Computed values

SiHCl3 adsorbed on Mo(111); detailed balance with unit sticking on r2SCAN+rVV10//rev-vdW-DF2 (remark: the same calculation in rev-vdW-DF2 missed its lab check on binding energies; some starts fell apart, so it may be short-lived); log10 k_des (s⁻¹) at 200 °C: 7.2; log10 k_des (s⁻¹) at 300 °C: 8.6; log10 k_des (s⁻¹) at 400 °C: 9.6
CH3 on Mo/N-terminated β-Mo2N(001); detailed balance with unit sticking on rev-vdW-DF2 (remark: this method missed its lab check on binding energies); log10 k_des (s⁻¹) at 200 °C: -6.9; log10 k_des (s⁻¹) at 300 °C: -2.8; log10 k_des (s⁻¹) at 400 °C: 0.0
AlH2(iPr-amd) adsorbed on Al/Co-terminated CoAl(110), iPr-amd: N,N'-diisopropylacetamidinate; detailed balance with unit sticking on rev-vdW-DF2 (remark: this method missed its lab check on binding energies); log10 k_des (s⁻¹) at 200 °C: -22.8; log10 k_des (s⁻¹) at 300 °C: -15.7; log10 k_des (s⁻¹) at 400 °C: -10.7
cyclic CH2CH2CH2CH2CH2CH2 adsorbed on Al-terminated Al3Ti(110); detailed balance with unit sticking on r2SCAN+rVV10//rev-vdW-DF2 (remark: the same calculation in rev-vdW-DF2 missed its lab check on binding energies); log10 k_des (s⁻¹) at 200 °C: 11.5; log10 k_des (s⁻¹) at 300 °C: 12.1; log10 k_des (s⁻¹) at 400 °C: 12.4
WCl3 adsorbed on W(110); detailed balance with unit sticking on rev-vdW-DF2 (remark: this method missed its lab check on binding energies; some starts fell apart, so it may be short-lived); log10 k_des (s⁻¹) at 200 °C: -42.2; log10 k_des (s⁻¹) at 300 °C: -31.7; log10 k_des (s⁻¹) at 400 °C: -24.3
SiI3OC(CH3)(CHC(CH3)(O)) adsorbed on the silicon-terminated (011) surface of IrSi (indexed with b < a < c); detailed balance with unit sticking on optB88-vdW//rev-vdW-DF2 (remark: the same calculation in rev-vdW-DF2 missed its lab check on binding energies; a lower, chelated state may have been missed); log10 k_des (s⁻¹) at 200 °C: -7.6; log10 k_des (s⁻¹) at 300 °C: -2.8; log10 k_des (s⁻¹) at 400 °C: 0.5
IrF6/Ir(111); detailed balance with unit sticking on r2SCAN+rVV10//rev-vdW-DF2 (remark: the same calculation in rev-vdW-DF2 missed its lab check on binding energies); log10 k_des (s⁻¹) at 200 °C: -14.3; log10 k_des (s⁻¹) at 300 °C: -9.1; log10 k_des (s⁻¹) at 400 °C: -5.5
BH2N(C(CH3)(NCH3))(CH3) surface species on ruthenium (10-15); detailed balance with unit sticking on RPBE//rev-vdW-DF2 (remark: the same calculation in rev-vdW-DF2 missed its lab check on binding energies); log10 k_des (s⁻¹) at 200 °C: 3.6; log10 k_des (s⁻¹) at 300 °C: 6.5; log10 k_des (s⁻¹) at 400 °C: 8.5
AlCl adsorbed on Al/Sc-terminated Al3Sc(111); detailed balance with unit sticking on rev-vdW-DF2 (remark: this method missed its lab check on binding energies); log10 k_des (s⁻¹) at 200 °C: -4.9; log10 k_des (s⁻¹) at 300 °C: -1.3; log10 k_des (s⁻¹) at 400 °C: 1.2
CpH adsorbed on Ru/Si-terminated CsCl-type RuSi(110); detailed balance with unit sticking on rev-vdW-DF2 (remark: this method missed its lab check on binding energies); log10 k_des (s⁻¹) at 200 °C: 3.9; log10 k_des (s⁻¹) at 300 °C: 6.3; log10 k_des (s⁻¹) at 400 °C: 8.0
Al(CH3)2Cl adsorbed on Rh(111); detailed balance with unit sticking on optB88-vdW//rev-vdW-DF2 (remark: the same calculation in rev-vdW-DF2 missed its lab check on binding energies; some starts fell apart, so it may be short-lived); log10 k_des (s⁻¹) at 200 °C: -1.8; log10 k_des (s⁻¹) at 300 °C: 1.6; log10 k_des (s⁻¹) at 400 °C: 4.0
surface-bound Zn(C2H5)(acac) on Ni(111), acac: acetylacetonate; detailed balance with unit sticking on r2SCAN+rVV10//rev-vdW-DF2 (remark: the same calculation in rev-vdW-DF2 missed its lab check on binding energies; some starts fell apart, so it may be short-lived); log10 k_des (s⁻¹) at 200 °C: -6.8; log10 k_des (s⁻¹) at 300 °C: -2.3; log10 k_des (s⁻¹) at 400 °C: 0.9